Calculated properties

- MgHfO3 in R-3, temperature: 300: DFT (r2SCAN) lattice thermal conductivity along the most conductive direction at 300 K (BTE, r2SCAN) 9.53 W/(m K), directionally averaged lattice thermal conductivity κl at 300 K for a monoisotopic composition (Peierls–Boltzmann equation, r2SCAN) 9.47 W/(m K), four-phonon contribution to the total scattering rate of heat-carrying phonons at 300 K (BTE, r2SCAN) 4.2 %, phonon mean free path at which the normalized cumulative κL reaches 0.5 (BTE with r2SCAN, T = 300 K) 88.0 nm, lattice thermal conductivity κa at 300 K from r2SCAN BTE calculations 9.34 W/(m K), component of the lattice thermal conductivity tensor along b at 300 K (DFT-r2SCAN, BTE) 9.34 W/(m K)
- Ag1 Al2 Cu1 Se2 Te2 in C2: r2SCAN+rVV10 lattice thermal conductivity along the most conductive direction at 300 K (BTE, r2SCAN) 2.18 W/(m K)
- Mg3 N4 Si1 Sr1 in I41/a: DFT (r2SCAN) lattice thermal conductivity along the most conductive direction at 300 K (BTE, r2SCAN) 3.55 W/(m K)
- Mo1 S1 Te1 in P-3m1: r2SCAN+D4 lattice thermal conductivity along the most conductive direction at 300 K (BTE, r2SCAN) 43.10 W/(m K)
- Bi1 Cs1 O2 in C2/c: DFT (r2SCAN) lattice thermal conductivity along the most conductive direction at 300 K (BTE, r2SCAN) 2.32 W/(m K)
- Li1 Rb1 S2 Zn1 in I-4m2: r2SCAN+rVV10 lattice thermal conductivity along the most conductive direction at 300 K (BTE, r2SCAN) 4.11 W/(m K), κL/κL,bulk for 50 nm grains at 300 K (r2SCAN+vdW) 60.8 %
- O4 Pb1 Zr1 in P2/c, temperature: 300, grain: 20: DFT (r2SCAN) lattice thermal conductivity along the most conductive direction at 300 K (BTE, r2SCAN) 10.50 W/(m K), directionally averaged lattice thermal conductivity κl at 300 K for a monoisotopic composition (Peierls–Boltzmann equation, r2SCAN) 8.98 W/(m K), four-phonon contribution to the total scattering rate of heat-carrying phonons at 300 K (BTE, r2SCAN) 3.5 %, phonon mean free path at which the normalized cumulative κL reaches 0.5 (BTE with r2SCAN, T = 300 K) 46.2 nm, lattice thermal conductivity κa at 300 K from r2SCAN BTE calculations 9.84 W/(m K), component of the lattice thermal conductivity tensor along b at 300 K (DFT-r2SCAN, BTE) 6.99 W/(m K)
- Sr3GaP3 in Cmce: r2SCAN+rVV10 lattice thermal conductivity along the most conductive direction at 300 K (BTE, r2SCAN) 2.81 W/(m K)
- F6 O1 Ra4 in P42/nmc: DFT (r2SCAN) lattice thermal conductivity along the most conductive direction at 300 K (BTE, r2SCAN) 3.99 W/(m K)
- Cu1 In3 P2 Te2 in P-4m2: DFT (r2SCAN) lattice thermal conductivity along the most conductive direction at 300 K (BTE, r2SCAN) 12.71 W/(m K), relative increase in r²SCAN κ_lat at T = 300 K on removing phonon-isotope scattering 1.47 %
- Ba2 Se3 Zn1 in Pnma: DFT (r2SCAN) lattice thermal conductivity along the most conductive direction at 300 K (BTE, r2SCAN) 1.78 W/(m K)
- As1 Cu1 Ge1 Te1 in I212121, temperature: 300: r2SCAN+rVV10 (remark: without scattering by electrons) lattice thermal conductivity along the most conductive direction at 300 K (BTE, r2SCAN) 10.20 W/(m K), directionally averaged lattice thermal conductivity κl at 300 K for a monoisotopic composition (Peierls–Boltzmann equation, r2SCAN) 9.69 W/(m K), lattice thermal conductivity κa at 300 K from r2SCAN BTE calculations 10.20 W/(m K), component of the lattice thermal conductivity tensor along b at 300 K (DFT-r2SCAN, BTE) 9.68 W/(m K), lattice thermal conductivity κL in the c direction at 300 K from the phonon BTE with the r2SCAN functional 8.63 W/(m K)
- Li1 Na1 Se1 in Pnma: r2SCAN+rVV10 lattice thermal conductivity along the most conductive direction at 300 K (BTE, r2SCAN) 4.01 W/(m K), gain in phonon thermal conductivity at 300 K on removing isotope scattering (r2SCAN with a dispersion correction) 4.6 %
- AgCdGaS3 in Cm: DFT (r2SCAN) lattice thermal conductivity along the most conductive direction at 300 K (BTE, r2SCAN) 1.96 W/(m K)
- Cu2 Mg1 Se3 Si1 Te1 in Cm: DFT (r2SCAN) lattice thermal conductivity along the most conductive direction at 300 K (BTE, r2SCAN) 4.77 W/(m K)
- Ca1 N1 O2 Ta1 in Pmc21: DFT (r2SCAN) lattice thermal conductivity along the most conductive direction at 300 K (BTE, r2SCAN) 4.22 W/(m K)
- Ca1 Cd3 Se4 in P-43m: r2SCAN+rVV10 lattice thermal conductivity along the most conductive direction at 300 K (BTE, r2SCAN) 2.23 W/(m K)
- Bi1 S3 Sc1 in Pnma, temperature: 300: r2SCAN+rVV10 lattice thermal conductivity along the most conductive direction at 300 K (BTE, r2SCAN) 5.31 W/(m K), directionally averaged lattice thermal conductivity κl at 300 K for a monoisotopic composition (Peierls–Boltzmann equation, r2SCAN) 2.74 W/(m K), four-phonon contribution to the total scattering rate of heat-carrying phonons at 300 K (BTE, r2SCAN) 9.7 %, phonon mean free path at which the normalized cumulative κL reaches 0.5 (BTE with r2SCAN, T = 300 K) 19.8 nm, lattice thermal conductivity κa at 300 K from r2SCAN BTE calculations 1.63 W/(m K), component of the lattice thermal conductivity tensor along b at 300 K (DFT-r2SCAN, BTE) 5.31 W/(m K)
- Ga1 O4 Sc1 Zn1 in R3m: DFT (r2SCAN) lattice thermal conductivity along the most conductive direction at 300 K (BTE, r2SCAN) 16.94 W/(m K)
- N6 Sr1 in Fddd: DFT (r2SCAN) lattice thermal conductivity along the most conductive direction at 300 K (BTE, r2SCAN) 1.83 W/(m K), κL/κL,bulk for a grain size of 50 nm (r2SCAN, 300 K) 79.1 %
- Ga4 O11 Sc4 in P1: DFT (r2SCAN) lattice thermal conductivity along the most conductive direction at 300 K (BTE, r2SCAN) 3.10 W/(m K)
- O6 Sn1 Ti2 in P-31m: DFT (r2SCAN) lattice thermal conductivity along the most conductive direction at 300 K (BTE, r2SCAN) 7.89 W/(m K)
- Be4 Cd1 Te5 in I-4, temperature: 300: r2SCAN+rVV10 lattice thermal conductivity along the most conductive direction at 300 K (BTE, r2SCAN) 11.98 W/(m K), directionally averaged lattice thermal conductivity κl at 300 K for a monoisotopic composition (Peierls–Boltzmann equation, r2SCAN) 12.68 W/(m K), four-phonon contribution to the total scattering rate of heat-carrying phonons at 300 K (BTE, r2SCAN) 7.4 %, phonon mean free path at which the normalized cumulative κL reaches 0.5 (BTE with r2SCAN, T = 300 K) 193.5 nm, lattice thermal conductivity κa at 300 K from r2SCAN BTE calculations 11.98 W/(m K), component of the lattice thermal conductivity tensor along b at 300 K (DFT-r2SCAN, BTE) 11.98 W/(m K)
- Hf3SnO8 in P1, temperature: 300, grain: 20: DFT (r2SCAN) lattice thermal conductivity along the most conductive direction at 300 K (BTE, r2SCAN) 7.65 W/(m K), directionally averaged lattice thermal conductivity κl at 300 K for a monoisotopic composition (Peierls–Boltzmann equation, r2SCAN) 6.90 W/(m K), four-phonon contribution to the total scattering rate of heat-carrying phonons at 300 K (BTE, r2SCAN) 4.6 %, phonon mean free path at which the normalized cumulative κL reaches 0.5 (BTE with r2SCAN, T = 300 K) 44.8 nm, lattice thermal conductivity κa at 300 K from r2SCAN BTE calculations 7.43 W/(m K), component of the lattice thermal conductivity tensor along b at 300 K (DFT-r2SCAN, BTE) 7.34 W/(m K)